Simulation summary

* Pd3AgCu2 [P-3m1], (10-10) surface, 9.4 Å film: LDA (remark: doubtful: it includes the strain energy of another functional's geometry) surface energy 2.09 J/m²
* CdCu2GeS3Te (010) [Cm], 11.9 Å thick: r2SCAN+SOC (remark: doubtful: it includes the strain energy of another functional's geometry) surface energy 0.49 J/m²
* Al2TeSe4 [I4/m], (100) surface, 11.2 Å film: r²SCAN surface energy 0.24 J/m²
* Ca3Pt4Ga2 [C2/m], (010) surface, 8.5 Å film: GGA-PBEsol surface energy 1.20 J/m²